DFT results

According to r2SCAN+rVV10, an O atom (in HO2; bonded to H and O, and to Ti of the surface; donating an H bond to N) of reacted O3 (split into HO2 (with H from the slab, on Ti) and O (on Ti)) on (111) surface of TiN with a full NH overlayer where the next nitrogen layer would lie (adsorbed at an areal density of 1.08/nm²) (remark: an idealized termination; other products may be lower) has a length of the O–H bond of 1.01 Å, a r(O-O) of 1.46 Å, a distance from adsorbate O to the bonded surface Ti atom of 2.10 Å, a H···N hydrogen-bond length (as donor) of 1.67 Å and a vertical position with respect to the top non-H surface atom prior to adsorption of 2.4 Å.
At the r2SCAN+rVV10 level, wurtzite Al0.75Sc0.25N with Zr on 6.25% of the cation sites and compensating vacancies on 2.08% of the cation sites ((0001) film at +2% biaxial strain, one quasi-random Al32Sc12Zr3N48 cell, uniform polarization reversal through the layered hexagonal structure) (remark: not checked against measurements) shows a polarisation switching barrier of 103.5 meV per formula unit, an energy of the switched state relative to the initial state, with the dopant sites unchanged of 8.3 meV per formula unit and a spontaneous polarization Ps (half the switched charge along c) of 87.0 μC/cm².